Q: What does r2SCAN on HSE06 geometries give for an interstitial Ru atom in monoclinic hafnium dioxide [P21/c, monoclinic] (charge +1, spin 1/2, about Ci symmetry, nucleus: Ru with 4 O at 2.06 to 2.07 Å and 2 Hf at 2.52 Å, part of the defect and with the most spin) (remark: transition-metal guests' couplings missed their lab check; the orbital term is left out, and may be large)?
A: The isotropic HFCC of ¹⁰¹Ru is -131 MHz and the ¹⁰¹Ru uniaxial hyperfine parameter (A∥ − A_iso)/2 is -21.6 MHz.

Task: estimate the RPBE//r2SCAN+rVV10 result for the reaction GeH4(g) → GeH3* + H* (dissociative adsorption; GeH3 goes to the C atom and H to the Si atom) at the two atoms of one dimer (bare Si and bare C) on 2×1-reconstructed clean Si(001) (2.36 nm² cell) (remark: not checked against measurements).
Answer: adsorption energy before reaction, E(adsorbed) − E(separated) 0.04 eV, reaction energy with the separated reactants as the zero of energy, to the product -1.36 eV and reaction energy ΔE, separated reactants → product, at the most favorable site found -1.96 eV

Task: estimate the r2SCAN result for substitutional Cl at the O site in a-InGaZnO with In:Ga:Zn = 2:1:1 (at an O site originally bonded to Zn at 1.99 Å, Zn at 2.02 Å, In at 2.15 Å, In at 2.17 Å) (remark: a learned potential made the glass; not checked against measurements; one site in one model; in a larger cell the conduction band may take its electrons; includes a lasting rearrangement of the glass).
Answer: (+1/-1) defect level below the bottom of the conduction band -0.56 eV

Q: What does PBEsol give for LaAlO3 with the perovskite structure ((111) film at 0% biaxial strain, space group C2/c, pseudocubic axes a ≤ b ≤ c) (remark: the same calculation in r2SCAN+rVV10 missed its lab check; r2SCAN+rVV10 missed a lab check of how strain shifts anatase's soft mode)?
A: The polar soft-mode frequency ω_SM along a is 174 1/cm, the polar soft-mode frequency ω_SM along b is 165 1/cm, the c-axis soft-mode frequency is 165 1/cm, the relative weight of the soft mode in the phonon part of the permittivity (E ∥ a) is 0.78, the relative contribution of the soft mode to the lattice dielectric constant along b is 0.45 and the soft-mode share of the c-axis lattice permittivity is 0.44.

Q: What does ωB97M-V//r2SCAN+rVV10 give for AsH3 adsorbed on OH-terminated amorphous Al2O3 (7.2 OH nm⁻²) (coverage 0.90 per nm², intact) (remark: not checked against measurements; one small patch, and a learned potential made the glass; the surface is metastable, as it has a lower form)?
A: The E_ads (negative for stable adsorption) is -0.41 eV.

Task: estimate the DD-RSH-CAM result for vanadium (V, which isn't a vacancy) on Ga's site in ZnInGaO4 [R3m].
Answer: minimum V–O interatomic distance in charge state +2 1.74 angstrom, V off-site displacement, q = +2 0.03 angstrom, minimum V–O interatomic distance in charge state +1 1.76 angstrom, V off-site displacement, q = +1 0.05 angstrom, minimum V–O interatomic distance in charge state 0 1.93 angstrom and V off-site displacement, q = 0 0.08 angstrom

Task: estimate the PBEsol + Boltzmann transport with a constant relaxation time result for TlCu2S2 [I4/mmm, tetragonal] (r2SCAN structure) (remark: the same calculation in r2SCAN missed its lab check on Hall coefficients for a constant mean free path; so anisotropic that a polycrystal's value can lie far from the mean).
Answer: ordinary Hall coefficient R_0 at 295 K in a weak field parallel to a (negative for electron-like carriers) 1.73 ×10⁻¹⁰ m³/C, ordinary Hall resistivity per unit field ρ_H/B at 295 K for weak B along c (negative for electron-like conduction) 2.05 ×10⁻¹⁰ m³/C and direction-averaged initial slope dρ_H/dB of the ordinary Hall resistivity at 295 K (negative if electron-like) 1.83 ×10⁻¹⁰ m³/C

Q: What does r2SCAN give for a substrate-free layer, 0.72 nm thick, parallel to the (100) plane of nickel monoaluminide [Pm-3m, cubic] (5 atomic layers, both faces Al-terminated, with 6.1 Cl atoms/nm² adsorbed in an ordered layer on the top face)?
A: The DOS at E_F per conductor atom is 0.310 states/(eV atom).

Task: estimate the PBEsol result for a (111) superlattice of perovskite SrTiO3 and CaZrO3 (2 and 2 cation planes in turn, stress-free, space group R3, pseudocubic axes a ≤ b ≤ c, single domain at 0 K and fixed strain) (remark: the same calculation in r2SCAN+rVV10 missed its lab check; the cell is polar, so this may be a frozen ferroelectric's response; omits the quantum motion that keeps real SrTiO3 non-polar).
Answer: out-of-plane dielectric constant between fields of ±1 MV/cm 37.7, polarization induced by 1 MV/cm (normal to the layers, in the stiffer sense) 3.11 μC/cm², energy density stored at 1 MV/cm (normal to the layers, in the stiffer sense) 1.54 J/cm³, polarization induced by 1 MV/cm (normal to the layers, in the softer sense) 3.39 μC/cm² and energy density stored at 1 MV/cm (normal to the layers, in the softer sense) 1.72 J/cm³

Task: estimate the LDA result for tetragonal (P42/nmc) HfO2 with Fe on 6.25% of the cation sites and compensating vacancies on 1.56% of the O sites (stress-free, one quasi-random Hf30Fe2O63 cell) (remark: not checked against measurements; the tetragonal cell is distorted, and is tetragonal only on average).
Answer: calculated band-gap energy (counting any defect levels) 0.92 eV

Task: estimate the RPBE result for a regular Ga-O bond near the interface of Al2O3 on GaN(0001) (0.1 Å into the amorphous Al2O3 from interface 1, the Ga face, (0001), of GaN against Al2O3, total charge 0, reaction: Ga-O + H2 → Ga-H + H-O) (remark: one path at one site in one model; not checked against measurements).
Answer: forward reaction barrier 0.91 eV, reverse reaction barrier 0.12 eV and energy of reaction (final minus initial state) 0.79 eV

Q: What does r2SCAN give for one Cl atom replacing one O atom in amorphous Ga-Zn oxide (Ga:Zn atomic ratio 1:1) (charge +1, as a chloride ion, with Cl bonded to Ga at 2.27 Å, Ga at 2.39 Å, Zn at 2.72 Å) (remark: a learned potential made the glass)?
A: The wavenumber of the highest harmonic normal mode of the defect in a frozen host is 285 1/cm and the Bader charge on that Cl atom is -0.60 e.